1. CeMg2Si2-type As2BaPd2: r2SCAN mean atoms-in-molecules (AIM) charge on Ba 1.37 e, mean atoms-in-molecules (AIM) charge on Pd -0.24 e, mean atoms-in-molecules (AIM) charge on As -0.45 e
2. Au2LaMgZn (I-4m2, tetragonal): r2SCAN mean atoms-in-molecules (AIM) charge on La 1.65 e, mean atoms-in-molecules (AIM) charge on Mg 1.54 e, mean atoms-in-molecules (AIM) charge on Au -1.60 e, mean atoms-in-molecules (AIM) charge on Zn 0.00 e
3. Zr6FeSi2 (P-62m): r2SCAN mean atoms-in-molecules (AIM) charge on Zr 1.02 e, mean atoms-in-molecules (AIM) charge on Fe -2.10 e, mean atoms-in-molecules (AIM) charge on Si -2.01 e
4. Tb4Ni11In20 (C2/m): r2SCAN mean atoms-in-molecules (AIM) charge on Tb 1.47 e, mean atoms-in-molecules (AIM) charge on Ni -0.58 e, mean atoms-in-molecules (AIM) charge on In 0.02 e
5. C9H14BrCl3 (P-1, triclinic): r2SCAN+rVV10 mean atoms-in-molecules (AIM) charge on C 0.06 e, mean atoms-in-molecules (AIM) charge on H 0.02 e, mean atoms-in-molecules (AIM) charge on Br -0.22 e, mean atoms-in-molecules (AIM) charge on Cl -0.20 e
6. RbKGa2F8 (I-4): r2SCAN mean atoms-in-molecules (AIM) charge on Rb 0.93 e, mean atoms-in-molecules (AIM) charge on K 0.92 e, mean atoms-in-molecules (AIM) charge on Ga 2.14 e, mean atoms-in-molecules (AIM) charge on F -0.77 e
7. V2Co3Ga3 (Immm): r2SCAN mean atoms-in-molecules (AIM) charge on V 0.59 e, mean atoms-in-molecules (AIM) charge on Co -0.47 e, mean atoms-in-molecules (AIM) charge on Ga 0.08 e
8. AgAsHfO5 (C2/c, monoclinic): r2SCAN mean atoms-in-molecules (AIM) charge on Ag 0.72 e, mean atoms-in-molecules (AIM) charge on Hf 2.78 e, mean atoms-in-molecules (AIM) charge on As 2.88 e, mean atoms-in-molecules (AIM) charge on O -1.28 e